| crystal | symmetry | case | theory | remark | result |
|---|---|---|---|---|---|
| PdGe | #62 | fixed NiGe cell | PBEsol | - | mean density of states in a window of roughly ±0.4 eV centred on E_F 0.219 states/eV per atom |
| AgCuIn | #8 | (001) biaxial strain, ε = +3% | PBEsol | - | mean density of states in a window of roughly ±0.4 eV centred on E_F 0.249 states/eV per atom; ⟨σ_∥⟩ (tension positive) 1.324 GPa |
| W2MoN3 | #44 | - | PBEsol | - | mean density of states in a window of roughly ±0.4 eV centred on E_F 0.521 states/eV per atom |
| Cs2LuTa2O8 | #123 | - | r2SCAN | doubtful | mean density of states in a window of roughly ±0.4 eV centred on E_F 0.381 states/eV per atom |